Q: What does DD-r²SCAN give for a Bi dopant on a Zn site in wurtzite ZnO (space group P63mc) (total spin moment of 0 μB in the +3 charge state and 1 μB in the +2 charge state)?
A: The mass-weighted displacement ΔQ between the charge states (+3/+2) is 6.43 amu^½ Å and the largest displacement of an atom between the charge states (+3/+2) is 0.68 Å.

Task: estimate the DD-r²SCAN result for the complex formed by a C monovacancy and a Si-on-C antisite in 4H-SiC (one C(h) and one C(k) site, total magnetic moment 1 μB in charge state +1 and 0 μB in charge state 0, metastable configuration for charge +1).
Answer: mass-weighted displacement ΔQ between the charge states (+1/0) 1.86 amu^½ Å and largest displacement of an atom between the charge states (+1/0) 0.21 Å

Q: What does DD-r²SCAN give for interstitial O in hexagonal La2O3 (space group P-3m1) (net spin 0 μB at charge +2 and 1 μB at charge +1, in a metastable form at charge +1) (remark: one charge is never the lowest (negative U))?
A: The mass-weighted displacement ΔQ between the charge states (+2/+1) is 5.68 amu^½ Å and the largest displacement of an atom between the charge states (+2/+1) is 0.63 Å.

Q: What does DD-r²SCAN give for the complex formed by an interstitial Mn atom and Au on a lattice site in Si-I (total spin moment of 4 μB in the 0 charge state and 5 μB in the -1 charge state)?
A: The mass-weighted displacement ΔQ between the charge states (0/-1) is 1.39 amu^½ Å and the largest displacement of an atom between the charge states (0/-1) is 0.08 Å.

Q: What does HISS give for the complex formed by an interstitial H atom and a Sn dopant on a Hf site in m-HfO2 (μ_tot(q = -1) = 0 μB, μ_tot(q = -2) = 1 μB, q = -2 in a metastable atomic configuration) (remark: one charge is never the lowest (negative U); the pair isn't bound at some charges)?
A: The mass-weighted displacement ΔQ between the charge states (-1/-2) is 2.35 amu^½ Å and the largest displacement of an atom between the charge states (-1/-2) is 0.26 Å.

Q: What does HISS give for an interstitial Ag atom in alpha-Al2O3 (space group R-3c) (total spin moment of 0 μB in the +1 charge state and 1 μB in the 0 charge state) (remark: the same atoms are lower as another defect; one charge is never the lowest (negative U))?
A: The mass-weighted displacement ΔQ between the charge states (+1/0) is 4.20 amu^½ Å and the largest displacement of an atom between the charge states (+1/0) is 0.32 Å.

Task: estimate the HISS result for Sn on Y's site in cubic Y2O3 (space group Ia-3) (on the Y site with 6 O neighbours at a mean 2.28 Å, net spin 0 μB at charge +1 and 1 μB at charge 0) (remark: one charge is never the lowest (negative U)).
Answer: mass-weighted displacement ΔQ between the charge states (+1/0) 2.07 amu^½ Å and largest displacement of an atom between the charge states (+1/0) 0.18 Å

Task: estimate the HISS result for the complex formed by an interstitial F atom and a Li dopant on a Zn site in InGaZnO4 (space group P2/m) (ordered cation arrangement, net magnetization 1 μB (q = -1), 0 μB (q = -2)) (remark: the pair isn't bound at some charges).
Answer: mass-weighted displacement ΔQ between the charge states (-1/-2) 3.51 amu^½ Å and largest displacement of an atom between the charge states (-1/-2) 0.35 Å

Q: What does DD-r²SCAN give for Si on N's site next to interstitial H in β-Si3N4 (space group P63/m) (on the N site with 3 Si neighbours at a mean 1.74 Å, net spin 1 μB at charge -1 and 0 μB at charge -2, in a metastable form at charge -2) (remark: one charge is never the lowest (negative U); the pair isn't bound at some charges)?
A: The mass-weighted displacement ΔQ between the charge states (-1/-2) is 2.53 amu^½ Å and the largest displacement of an atom between the charge states (-1/-2) is 0.39 Å.

Task: estimate the HISS result for the complex formed by an interstitial H atom and an Al dopant on a Si site in alpha-quartz SiO2 (total spin moment of 1 μB in the -1 charge state and 0 μB in the -2 charge state) (remark: one charge is never the lowest (negative U); the pair isn't bound at some charges).
Answer: mass-weighted displacement ΔQ between the charge states (-1/-2) 4.51 amu^½ Å and largest displacement of an atom between the charge states (-1/-2) 1.26 Å

Q: What does HSE06 give for Au on C's site in C (space group Fd-3m) (net spin 2 μB at charge +1 and 3 μB at charge 0) (remark: the spin is unsure)?
A: The mass-weighted displacement ΔQ between the charge states (+1/0) is 1.12 amu^½ Å and the largest displacement of an atom between the charge states (+1/0) is 0.08 Å.

Task: estimate the DD-r²SCAN result for the complex formed by a Cd dopant on a Ga site and a Cd dopant on a Ga site in wurtzite GaN (total spin moment of 1 μB in the -1 charge state and 0 μB in the -2 charge state) (remark: the pair isn't bound at some charges).
Answer: mass-weighted displacement ΔQ between the charge states (-1/-2) 1.43 amu^½ Å and largest displacement of an atom between the charge states (-1/-2) 0.07 Å